{"compound": "a-InGaZnO4", "system": "O atom (neighbours Ga at 2.05 Å (which has 6 O), In at 2.11 Å (6 O), In at 2.15 Å (3 O), In at 2.25 Å (5 O); 2.14 Å from the defect) at an O vacancy (charge 0; the missing O was bonded to 3 In and 1 Ga; nearest metals In at 1.7 Å, In at 2.2 Å, Ga at 2.2 Å, In at 2.3 Å and Ga at 3.5 Å)", "method": "r²SCAN with half a core hole", "remark": "such values missed their lab check; a learned potential made the glass; it may ionize in a larger cell", "E_onset(with defect) − E_onset(without defect) for the same atom's O K-edge absorption [eV]": -0.22, "change in oxygen K-edge X-ray absorption centroid energy from that of the same atom without the defect [eV]": -0.47}
{"compound": "In-Zn-O in the amorphous phase (In:Zn at. ratio 1:1)", "system": "O atom (of a hydroxyl; neighbours In at 2.09 Å (which has 5 O), Zn at 2.21 Å (5 O), In at 2.24 Å (6 O); H at 1.005 Å; 1.0 Å from the defect) at interstitial H (charge +1; as a hydroxyl; nearest metals In at 2.5 Å, In at 2.7 Å, In at 2.7 Å, Zn at 2.8 Å and Zn at 2.9 Å)", "method": "LAK with a full core hole on r²SCAN geometries", "remark": "such values missed their lab check; a learned potential made the glass; includes a lasting rearrangement of the glass", "E_onset(with defect) − E_onset(without defect) for the same atom's O K-edge absorption [eV]": 2.10, "change in oxygen K-edge X-ray absorption centroid energy from that of the same atom without the defect [eV]": 1.03}
{"compound": "In-Ga-O in the amorphous phase (In:Ga at. ratio 1:1)", "system": "O atom (neighbours Ga at 1.93 Å (which has 4 O), In at 2.08 Å (5 O), In at 2.22 Å (6 O), In at 2.32 Å (6 O); 2.05 Å from the defect) at an O vacancy (charge +2; the missing O was bonded to 4 In; nearest metals In at 2.1 Å, In at 2.2 Å, In at 2.5 Å, In at 2.7 Å and Ga at 3.7 Å)", "method": "LAK with a full core hole on r²SCAN geometries", "remark": "such values missed their lab check; a learned potential made the glass", "E_onset(with defect) − E_onset(without defect) for the same atom's O K-edge absorption [eV]": 0.08, "change in oxygen K-edge X-ray absorption centroid energy from that of the same atom without the defect [eV]": -0.13}
{"compound": "a-In–Ga–Zn–O with cation ratio In:Ga:Zn = 1:3:2", "system": "O atom (neighbours Ga at 1.82 Å (which has 4 O), Ga at 1.83 Å (4 O), Zn at 2.06 Å (4 O); 3.9 Å from the defect) at an O vacancy (charge 0; the missing O was bonded to 1 In, 1 Ga and 1 Zn; nearest metals Zn at 1.7 Å, In at 2.0 Å, Ga at 2.6 Å, Zn at 3.2 Å and Ga at 3.6 Å)", "method": "r²SCAN with a full core hole", "remark": "such values missed their lab check; a learned potential made the glass", "E_onset(with defect) − E_onset(without defect) for the same atom's O K-edge absorption [eV]": -0.10, "change in oxygen K-edge X-ray absorption centroid energy from that of the same atom without the defect [eV]": 0.15}
{"compound": "amorphous In-Ga-Zn oxide (In:Ga:Zn = 2:1:2)", "system": "O atom (neighbours Ga at 1.97 Å (which has 3 O), Zn at 2.01 Å (4 O), In at 2.15 Å (4 O), In at 2.32 Å (6 O); 2.5 Å from the defect) at an O vacancy (charge 0; the missing O was bonded to 1 In, 1 Ga and 1 Zn; nearest metals Ga at 1.5 Å, Zn at 1.6 Å, In at 2.2 Å, Zn at 3.3 Å and Zn at 3.4 Å)", "method": "r²SCAN with a full core hole", "remark": "such values missed their lab check; a learned potential made the glass", "E_onset(with defect) − E_onset(without defect) for the same atom's O K-edge absorption [eV]": -1.26, "change in oxygen K-edge X-ray absorption centroid energy from that of the same atom without the defect [eV]": -0.10}
{"compound": "amorphous In-Ga-Zn oxide (In:Ga:Zn = 4:2:3)", "system": "O atom (of a hydroxyl; neighbours In at 2.08 Å (which has 6 O), In at 2.18 Å (5 O), Zn at 2.27 Å (5 O); H at 1.010 Å; 1.01 Å from the defect) at interstitial H (charge +1; as a hydroxyl; nearest metals Zn at 2.5 Å, Zn at 2.5 Å, In at 2.5 Å, Ga at 2.8 Å and Ga at 2.8 Å)", "method": "r²SCAN with half a core hole", "remark": "such values missed their lab check; a learned potential made the glass", "E_onset(with defect) − E_onset(without defect) for the same atom's O K-edge absorption [eV]": 1.26, "change in oxygen K-edge X-ray absorption centroid energy from that of the same atom without the defect [eV]": 1.49}
{"compound": "a-In–Ga–Zn–O with cation ratio In:Ga:Zn = 5:1:6", "system": "O atom (neighbours Ga at 1.85 Å (which has 4 O), Zn at 2.03 Å (4 O), In at 2.12 Å (5 O); 3.22 Å from the defect) at an O vacancy (charge 0; the missing O was bonded to 3 In; nearest metals In at 1.3 Å, In at 2.2 Å, In at 3.0 Å, Zn at 3.3 Å and In at 3.3 Å)", "method": "LAK with a full core hole on r²SCAN geometries", "remark": "such values missed their lab check; a learned potential made the glass; includes a lasting rearrangement of the glass", "E_onset(with defect) − E_onset(without defect) for the same atom's O K-edge absorption [eV]": -0.46, "change in oxygen K-edge X-ray absorption centroid energy from that of the same atom without the defect [eV]": 0.22}
{"compound": "a-In–Ga–Zn–O with cation ratio In:Ga:Zn = 5:1:3", "system": "O atom (neighbours Ga at 1.86 Å (which has 4 O), In at 2.10 Å (5 O), In at 2.27 Å (6 O); 2.73 Å from the defect) at an O vacancy (charge +2; the missing O was bonded to 1 In, 1 Ga and 2 Zn; nearest metals Zn at 2.0 Å, Zn at 2.3 Å, In at 2.6 Å, Ga at 2.9 Å and Ga at 3.2 Å)", "method": "r²SCAN with a full core hole", "remark": "such values missed their lab check; a learned potential made the glass; includes a lasting rearrangement of the glass", "E_onset(with defect) − E_onset(without defect) for the same atom's O K-edge absorption [eV]": -0.61, "change in oxygen K-edge X-ray absorption centroid energy from that of the same atom without the defect [eV]": -0.20}
{"compound": "amorphous In-Ga-Zn oxide (In:Ga:Zn = 1:1:2)", "system": "O atom (of a hydroxyl; neighbours Ga at 1.88 Å (which has 4 O), Zn at 2.04 Å (4 O); H at 0.981 Å; 0.98 Å from the defect) at interstitial H (charge +1; as a hydroxyl; nearest metals Ga at 2.3 Å, Zn at 2.4 Å, Ga at 2.7 Å, Zn at 2.9 Å and Ga at 3.6 Å)", "method": "r²SCAN with half a core hole", "remark": "such values missed their lab check; a learned potential made the glass", "E_onset(with defect) − E_onset(without defect) for the same atom's O K-edge absorption [eV]": 1.90, "change in oxygen K-edge X-ray absorption centroid energy from that of the same atom without the defect [eV]": 0.86}
{"compound": "a-In–Ga–Zn–O with cation ratio In:Ga:Zn = 1:3:6", "system": "O atom (of a hydroxyl; neighbours Zn at 2.03 Å (which has 4 O), Zn at 2.11 Å (5 O), In at 2.28 Å (5 O); H at 1.002 Å; 1.0 Å from the defect) at interstitial H (charge +1; as a hydroxyl; nearest metals Zn at 2.4 Å, Zn at 2.5 Å, Zn at 2.7 Å, Ga at 2.9 Å and In at 2.9 Å)", "method": "r²SCAN with a full core hole", "remark": "such values missed their lab check; a learned potential made the glass", "E_onset(with defect) − E_onset(without defect) for the same atom's O K-edge absorption [eV]": 2.14, "change in oxygen K-edge X-ray absorption centroid energy from that of the same atom without the defect [eV]": 0.97}
{"compound": "In-Ga-O in the amorphous phase (In:Ga at. ratio 3:1)", "system": "O atom (neighbours In at 2.12 Å (which has 6 O), In at 2.17 Å (5 O), In at 2.26 Å (6 O), In at 2.27 Å (5 O); 2.76 Å from the defect) at an O vacancy (charge +2; the missing O was bonded to 2 In and 1 Ga; nearest metals In at 2.4 Å, In at 2.5 Å, Ga at 3.0 Å, In at 3.2 Å and Ga at 3.4 Å)", "method": "r²SCAN with a full core hole", "remark": "such values missed their lab check; a learned potential made the glass", "E_onset(with defect) − E_onset(without defect) for the same atom's O K-edge absorption [eV]": -0.03, "change in oxygen K-edge X-ray absorption centroid energy from that of the same atom without the defect [eV]": 0.08}
{"compound": "amorphous In2O3", "system": "O atom (of a hydroxyl; neighbours In at 2.23 Å (which has 6 O), In at 2.28 Å (6 O), In at 2.29 Å (6 O); H at 0.986 Å; 0.99 Å from the defect) at interstitial H (charge +1; as a hydroxyl; nearest metals In at 2.9 Å, In at 2.9 Å, In at 2.9 Å, In at 3.1 Å and In at 3.1 Å)", "method": "LAK with a full core hole on r²SCAN geometries", "remark": "such values missed their lab check; a learned potential made the glass", "E_onset(with defect) − E_onset(without defect) for the same atom's O K-edge absorption [eV]": 2.40, "change in oxygen K-edge X-ray absorption centroid energy from that of the same atom without the defect [eV]": 1.25}
{"compound": "a-In–Ga–Zn–O with cation ratio In:Ga:Zn = 3:1:2", "system": "O atom (of a hydroxyl; neighbours Zn at 1.99 Å (which has 5 O), In at 2.21 Å (6 O), In at 2.45 Å (6 O); H at 0.967 Å; 0.97 Å from the defect) at interstitial H (charge +1; as a hydroxyl; nearest metals Zn at 2.5 Å, Ga at 2.5 Å, In at 2.6 Å, In at 2.8 Å and In at 2.9 Å)", "method": "r²SCAN with half a core hole", "remark": "such values missed their lab check; a learned potential made the glass", "E_onset(with defect) − E_onset(without defect) for the same atom's O K-edge absorption [eV]": 2.49, "change in oxygen K-edge X-ray absorption centroid energy from that of the same atom without the defect [eV]": 1.24}
{"compound": "a-In–Ga–Zn–O with cation ratio In:Ga:Zn = 3:1:1", "system": "O atom (neighbours Ga at 1.88 Å (which has 4 O), In at 2.13 Å (5 O), In at 2.20 Å (5 O), In at 2.59 Å (4 O); 2.74 Å from the defect) at an O vacancy (charge 0; the missing O was bonded to 2 In and 1 Zn; nearest metals In at 2.0 Å, Zn at 2.1 Å, In at 2.6 Å, In at 2.7 Å and Ga at 3.4 Å)", "method": "r²SCAN with half a core hole", "remark": "such values missed their lab check; a learned potential made the glass; it may ionize in a larger cell", "E_onset(with defect) − E_onset(without defect) for the same atom's O K-edge absorption [eV]": -0.65, "change in oxygen K-edge X-ray absorption centroid energy from that of the same atom without the defect [eV]": -0.41}
{"compound": "amorphous In-Ga-Zn oxide (In:Ga:Zn = 2:1:1)", "system": "O atom (neighbours In at 2.08 Å (which has 5 O), In at 2.13 Å (6 O), In at 2.16 Å (5 O); 2.86 Å from the defect) at an O vacancy (charge 0; the missing O was bonded to 2 In and 2 Zn; nearest metals Zn at 1.6 Å, Zn at 1.9 Å, In at 2.1 Å, In at 2.5 Å and Ga at 3.4 Å)", "method": "LAK with a full core hole on r²SCAN geometries", "remark": "such values missed their lab check; a learned potential made the glass", "E_onset(with defect) − E_onset(without defect) for the same atom's O K-edge absorption [eV]": -0.35, "change in oxygen K-edge X-ray absorption centroid energy from that of the same atom without the defect [eV]": -0.07}
{"compound": "a-Ga2O3", "system": "O atom (of a hydroxyl; neighbours Ga at 1.86 Å (which has 4 O), Ga at 1.96 Å (5 O); H at 0.994 Å; 0.99 Å from the defect) at interstitial H (charge +1; as a hydroxyl; nearest metals Ga at 2.4 Å, Ga at 2.5 Å, Ga at 2.6 Å, Ga at 2.7 Å and Ga at 3.2 Å)", "method": "LAK with a full core hole on r²SCAN geometries", "remark": "such values missed their lab check; a learned potential made the glass", "E_onset(with defect) − E_onset(without defect) for the same atom's O K-edge absorption [eV]": 1.51, "change in oxygen K-edge X-ray absorption centroid energy from that of the same atom without the defect [eV]": 0.98}